Computed values

r2SCAN meta-GGA predicts that a neutral S vacancy defect (site 3 of 3) in ordered ZnS0.75Se0.25 (space group P3m1, No. 156) (32-atom host supercell) has an average displacement of first-nearest-neighbor atoms away from the defect site of -0.227 angstrom and a largest displacement magnitude among host-lattice atoms of 0.701 angstrom.

DFT (PBEsol) predicts that a neutral Rb vacancy defect in CaF6Rb2Zn (space group P4/mmm, No. 123) (30-atom host supercell) has an average displacement of first-nearest-neighbor atoms away from the defect site of 0.108 angstrom and a largest displacement magnitude among host-lattice atoms of 0.210 angstrom.

r2SCAN meta-GGA gives a neutral P antisite on the Zn site in lithium zinc phosphide (LiZnP) (space group F-43m, No. 216) (24-atom host supercell) an average displacement of first-nearest-neighbor atoms away from the defect site of 0.057 angstrom and a largest displacement magnitude among host-lattice atoms of 0.057 angstrom.

DFT (PBE) gives a neutral S antisite on the Se site in ordered CdS0.75Se0.25 (space group P-43m, No. 215) (32-atom host supercell) an average displacement of first-nearest-neighbor atoms away from the defect site of -0.085 angstrom and a largest displacement magnitude among host-lattice atoms of 0.085 angstrom.

DFT (PBE) gives a neutral I antisite on the P site in Ca3I3P (space group Pm-3m, No. 221) (28-atom host supercell) an average displacement of first-nearest-neighbor atoms away from the defect site of 0.372 angstrom and a largest displacement magnitude among host-lattice atoms of 0.372 angstrom.

DFT (PBE) predicts that a neutral O vacancy defect (next to 1 Hf and 1 Ti) in ordered PbHf0.5Ti0.5O3 (space group Cm, No. 8) (30-atom host supercell) has an average displacement of first-nearest-neighbor atoms away from the defect site of 0.141 angstrom and a largest displacement magnitude among host-lattice atoms of 0.252 angstrom.

rev-vdW-DF2 gives a neutral Pb vacancy defect in alpha-lead monoxide (32-atom host supercell) an average displacement of first-nearest-neighbor atoms away from the defect site of 0.198 angstrom and a largest displacement magnitude among host-lattice atoms of 0.200 angstrom.

r2SCAN meta-GGA predicts that a neutral Ge antisite on the Sn site in Ge2SeSnTe2 (space group Cm, No. 8) (24-atom host supercell) has an average displacement of first-nearest-neighbor atoms away from the defect site of -0.077 angstrom and a largest displacement magnitude among host-lattice atoms of 0.121 angstrom.

DFT (PBEsol) gives a neutral Zr antisite on the Sr site in BaNbO6SrZr (space group F-43m, No. 216) (40-atom host supercell) an average displacement of first-nearest-neighbor atoms away from the defect site of -0.060 angstrom and a largest displacement magnitude among host-lattice atoms of 0.060 angstrom.

DFT (PBEsol) gives a neutral O vacancy defect in α-cristobalite silicon dioxide (24-atom host supercell) an average displacement of first-nearest-neighbor atoms away from the defect site of -0.292 angstrom and a largest displacement magnitude among host-lattice atoms of 0.892 angstrom.

DFT (PBE) gives a neutral Rh-on-Ru antisite in RuRhAl (space group I4mm) (27-atom cell) an average displacement of first-nearest-neighbor atoms away from the defect site of 0.022 angstrom and a largest displacement magnitude among host-lattice atoms of 0.058 angstrom.

DFT (PBEsol) gives a neutral Os vacancy in orthorhombic OsB2 (space group Pmmn) (24-atom cell) an average displacement of first-nearest-neighbor atoms away from the defect site of -0.081 angstrom and a largest displacement magnitude among host-lattice atoms of 0.135 angstrom.

DFT (PBEsol) gives a neutral As vacancy defect in ordered AlP0.5As0.5 (space group R3m, No. 160) (+4.5% equibiaxial strain in (0001) ∥ cubic {111}, supercell size: 28 atoms) an average displacement of first-nearest-neighbor atoms away from the defect site of -0.155 angstrom and a largest displacement magnitude among host-lattice atoms of 0.470 angstrom.

DFT-LDA predicts that a neutral Mo vacancy defect (site 1 of 2) in molybdenum mononitride (MoN) (space group P63/mmc, No. 194) (32-atom host supercell) has an average displacement of first-nearest-neighbor atoms away from the defect site of 0.029 angstrom and a largest displacement magnitude among host-lattice atoms of 0.162 angstrom.

DFT (PBEsol) predicts that a neutral Ru vacancy defect (next to 2 Ge, 6 Ru and 5 Si) in ordered RuGe0.25Si0.75 (space group R3, No. 146) (32-atom host supercell) has an average displacement of first-nearest-neighbor atoms away from the defect site of -0.066 angstrom and a largest displacement magnitude among host-lattice atoms of 0.217 angstrom.

r2SCAN meta-GGA gives a neutral Zr vacancy in Hf2ZrC3 (space group P-3m1) (24-atom cell) an average displacement of first-nearest-neighbor atoms away from the defect site of 0.102 angstrom and a largest displacement magnitude among host-lattice atoms of 0.104 angstrom.

PBE+D3(BJ) predicts that a neutral S vacancy defect (site 2 of 4) in NbS8W3 (space group Pmm2, No. 25) (24-atom host supercell) has an average displacement of first-nearest-neighbor atoms away from the defect site of -0.061 angstrom and a largest displacement magnitude among host-lattice atoms of 0.087 angstrom.

r2SCAN meta-GGA predicts that a neutral N vacancy defect (next to 6 Mo) in ordered W0.25Mo0.75N (space group P-6m2, No. 187) (32-atom host supercell) has an average displacement of first-nearest-neighbor atoms away from the defect site of -0.024 angstrom and a largest displacement magnitude among host-lattice atoms of 0.062 angstrom.

DFT (PBE) predicts that a neutral Pt vacancy in IrPtSi2 (space group P21/m) (32-atom cell) has an average displacement of first-nearest-neighbor atoms away from the defect site of -0.045 angstrom and a largest displacement magnitude among host-lattice atoms of 0.114 angstrom.

DFT (PBEsol) predicts that a neutral Bi antisite on the Na site in Bi3Na (space group P63/mmc, No. 194) (24-atom host supercell) has an average displacement of first-nearest-neighbor atoms away from the defect site of 0.022 angstrom and a largest displacement magnitude among host-lattice atoms of 0.103 angstrom.

DFT-LDA gives a neutral C vacancy defect (site 3 of 5) in ordered Sn0.2Si0.8C (space group Cm, No. 8) (30-atom host supercell) an average displacement of first-nearest-neighbor atoms away from the defect site of 0.012 angstrom and a largest displacement magnitude among host-lattice atoms of 0.094 angstrom.

DFT (PBE) gives a neutral Si vacancy defect (site 2 of 5) in Ge5Si9 (space group C2, No. 5) (28-atom host supercell) an average displacement of first-nearest-neighbor atoms away from the defect site of -0.241 angstrom and a largest displacement magnitude among host-lattice atoms of 0.284 angstrom.

r2SCAN meta-GGA predicts that a neutral Pt vacancy defect (next to 12 Pt) in OsPt4 (space group R-3m, No. 166) (35-atom host supercell) has an average displacement of first-nearest-neighbor atoms away from the defect site of -0.048 angstrom and a largest displacement magnitude among host-lattice atoms of 0.065 angstrom.

PBE+D3(BJ) gives a neutral Se vacancy (site 6 of 6) in InSb3Se6 (space group Cm) (30-atom cell) an average displacement of first-nearest-neighbor atoms away from the defect site of -0.084 angstrom and a largest displacement magnitude among host-lattice atoms of 0.369 angstrom.

DFT (PBEsol) gives a neutral O vacancy (site 2 of 3) in Mg2Zn3O5 (space group Imm2) (30-atom cell) an average displacement of first-nearest-neighbor atoms away from the defect site of -0.102 angstrom and a largest displacement magnitude among host-lattice atoms of 0.257 angstrom.

DFT-LDA gives a neutral O vacancy defect (next to 2 Nb and 2 Ta) in BaNb2O6Ta (space group Amm2, No. 38) (30-atom host supercell) an average displacement of first-nearest-neighbor atoms away from the defect site of 0.021 angstrom and a largest displacement magnitude among host-lattice atoms of 0.455 angstrom.

DFT (PBE) predicts that a neutral Nb-on-Hf antisite in HfNbN2 (space group Pmma) (32-atom cell) has an average displacement of first-nearest-neighbor atoms away from the defect site of -0.023 angstrom and a largest displacement magnitude among host-lattice atoms of 0.027 angstrom.

DFT (PBEsol) predicts that a neutral Nb antisite on the Ti site in C3NbTaTi (space group Imm2, No. 44) (30-atom host supercell) has an average displacement of first-nearest-neighbor atoms away from the defect site of 0.027 angstrom and a largest displacement magnitude among host-lattice atoms of 0.031 angstrom.

PBE+D3(BJ) gives a neutral Te vacancy defect (next to 3 Ga) in ordered In0.5Ga0.5Te (space group P-6m2, No. 187) (32-atom host supercell) an average displacement of first-nearest-neighbor atoms away from the defect site of 0.846 angstrom and a largest displacement magnitude among host-lattice atoms of 0.879 angstrom.

DFT (PBE) gives a neutral O vacancy defect (site 1 of 3) in ordered Hf0.25Zr0.75O2 (space group Immm, No. 71) (24-atom host supercell) an average displacement of first-nearest-neighbor atoms away from the defect site of -0.005 angstrom and a largest displacement magnitude among host-lattice atoms of 0.059 angstrom.

DFT (PBE) predicts that a neutral Sb vacancy (next to 6 In) in InSb (space group Cmcm) (24-atom cell) has an average displacement of first-nearest-neighbor atoms away from the defect site of -0.068 angstrom and a largest displacement magnitude among host-lattice atoms of 1.141 angstrom.

r2SCAN meta-GGA predicts that a neutral Cd vacancy defect in CaCd3 (space group Pm-3m, No. 221) (32-atom host supercell) has an average displacement of first-nearest-neighbor atoms away from the defect site of 0.077 angstrom and a largest displacement magnitude among host-lattice atoms of 0.231 angstrom.